Calculated properties

According to B1WC, GeN4Sc2Zn (I-42m) has a theoretical minimum direct band gap of 4.104 eV.
When unstrained BaO3Zr (cubic perovskite, Pm-3m) is measured, the smallest direct gap is 5.3 eV (Gamma-Gamma). At the TM level, cubic BaO3Zr (Pm-3m) (-3% equibiaxial strain in (110), other strain components zero) shows a theoretical minimum direct band gap of 3.413 eV.
At the HSE06+D3(BJ) level, BNH2 (P43212) shows a theoretical minimum direct band gap of 6.749 eV and a hole conductivity effective mass (directional harmonic mean) of 4.575 mₑ.
At the SCAN level, C8H6I4 (P-1) (at 3 GPa) shows a theoretical minimum direct band gap of 2.600 eV.